Simulation summary

When the band of the bend of CH bonded to two C and Hf (the 6th highest in wavenumber of 6 such; 3 modes per cell) at the reacting site before the step O-Hf(C5H5)(NMe2)(OH)* + H2O → O-Hf(C5H5)(OH)2* + HNMe2 (earlier: HfCp(NMe2)3 binds at O-H and loses NMe2 as HNMe2, then H2O replaces the grafted group's NMe2 with OH, releasing HNMe2) on α-cristobalite SiO2(101) surface with 4.9 single silanol groups per nm² (slab model with a cell area of 1.6 nm²) is calculated with GGA-PBEsol (remark: not checked against measurements), the surface-normal component of the infrared intensity per cell is 34 km/mol.